RPBE on r2SCAN geometries predicts that Os diffusing by the vacancy mechanism in Ta2AlC in No. 194 (replacing aluminum, with an aluminum-site vacancy as its partner) (remark: not checked against measurements; a lower resting form in this method isn't counted; the host rearranges differently round the pair and the lone vacancy) has a solute–vacancy binding enthalpy at 0 K (positive when the pair is bound) of 0.02 eV.
RPBE on r2SCAN geometries gives Li diffusing by the vacancy mechanism in ZrC in No. 225 (replacing zirconium, with a zirconium-site vacancy as its partner) (remark: not checked against measurements) a solute–vacancy binding enthalpy at 0 K (positive when the pair is bound) of 2.93 eV.
optB86b-vdW on r2SCAN geometries gives Bi diffusing by the vacancy mechanism in IrAl in No. 221 (replacing aluminum, with an aluminum-site vacancy as its partner) (remark: not checked against measurements) a solute–vacancy binding enthalpy at 0 K (positive when the pair is bound) of 0.57 eV.
r²SCAN predicts that vanadium diffusing by the vacancy mechanism in NbAl3 in No. 139 (replacing aluminum, with an aluminum-site vacancy as its partner) (remark: not checked against measurements) has a solute–vacancy binding enthalpy at 0 K (positive when the pair is bound) of 0.29 eV.
RPBE on r2SCAN geometries gives Cr migration by the vacancy mechanism in V2AlC in P63/mmc (on Al's site, paired with a vacancy of Al) (remark: not checked against measurements) a solute–vacancy binding enthalpy at 0 K (positive when the pair is bound) of -0.04 eV.
optB86b-vdW on r2SCAN geometries gives Sn diffusing by the vacancy mechanism in Mo3Al in No. 223 (replacing molybdenum, with a molybdenum-site vacancy as its partner) (remark: not checked against measurements) a solute–vacancy binding enthalpy at 0 K (positive when the pair is bound) of 1.62 eV.
optB86b-vdW on r2SCAN geometries gives Rh diffusing by the vacancy mechanism in Ni2Si in No. 62 (at a Ni lattice site with a paired Ni vacancy, cell axes ordered b < a < c) (remark: not checked against measurements) a solute–vacancy binding enthalpy at 0 K (positive when the pair is bound) of 0.06 eV.
optB86b-vdW on r2SCAN geometries predicts that Zn diffusing by the vacancy mechanism in AuAl2 in No. 225 (replacing aluminum, with an aluminum-site vacancy as its partner) (remark: not checked against measurements) has a solute–vacancy binding enthalpy at 0 K (positive when the pair is bound) of 0.03 eV.